First-principles data

crystal, case, method, remark, transition level above valence band of Si0.75Ge0.25 (+1/0) [eV]
interstitial H near the interface of SiO2 on relaxed Si0.75Ge0.25(001), "0.2 Å into the Si0.75Ge0.25 from interface 1, 2 Si neighbours at charge +1, 1 Si at charge -1", HISS, one site in one model; a metastable level in HSE06; the same calculation in HSE06 missed its lab check, 1.09